Simulation summary

We ran r²SCAN on a Mo atom occupying a Zr lattice site (8-fold site) in Pt3Zr5 (P63/mcm) (1 in 20) and found that its electronic density of states near the Fermi level (within about 0.4 eV) is 0.878 states/eV per atom.
When an Ag atom occupying a Rh lattice site (next to 6 Sc and 2 Zr) in Rh6ZrSc5 (C2/m) (1 in 18) is calculated with HSE, the electronic density of states near the Fermi level (within about 0.4 eV) is 0.397 states/eV per atom.
When Ta substituting for Zr in Zr4PtGa (I422) (1 in 16) is calculated with r²SCAN, the electronic density of states near the Fermi level (within about 0.4 eV) is 0.988 states/eV per atom.
We ran SCAN on a neutral H interstitial in CaPt4Ag (F-43m) (24-atom cell) and found that its electronic density of states near the Fermi level (within about 0.4 eV) is 0.513 states/eV per atom.
When AlCuY (P31m) is calculated with GGA-PBEsol, the electronic density of states near the Fermi level (within about 0.4 eV) is 0.588 states/eV per atom.
We ran r2SCAN+rVV10 on Zr3PdNi3As4 (Pm) and found that its electronic density of states near the Fermi level (within about 0.4 eV) is 0.342 states/eV per atom.
We ran r2SCAN-L on Rh5PtCr2 (Fmm2) (close pair) and found that its electronic density of states near the Fermi level (within about 0.4 eV) is 1.073 states/eV per atom, its spin polarization near the Fermi level is 29.33 %, its cell spin magnetic moment is 6.809 μ_B and its maximum site-projected spin moment is 2.402 μ_B.
When a Sb atom occupying a Te lattice site in MnPd2Te4 (I41/amd) (1 in 16) is calculated with GGA-PBEsol, the electronic density of states near the Fermi level (within about 0.4 eV) is 0.640 states/eV per atom, the spin polarization near the Fermi level is -12.65 %, the cell spin magnetic moment is 10.21 μ_B and the maximum site-projected spin moment is 3.045 μ_B.